Simulation summary

orthorhombic Hf0.5Zr0.5O2 between TiN(111) electrodes, Ti atom (bonded to 1 H at 1.79 Å, 3 N at 2.06 to 2.12 Å and 1 O at 2.54 Å; bonded to the added H; in the electrode's outer plane that the polarization points away from) at interstitial H (1.8 Å into the orthorhombic Hf0.5Zr0.5O2 from the electrode's outer plane that the polarization points away from) in a stack by r2SCAN ΔSCF (remark: atoms' shifts narrowly missed their lab check; one small model of the interface; the stack's own moments are left out) -> Ti 2p3/2 core-electron binding energy (CEBE) from the Fermi level, with one-line calibration to experiment 454.75 eV, Ti 2p XPS chemical shift from the mean line of the electrode interior in the defect-free stack -0.37 eV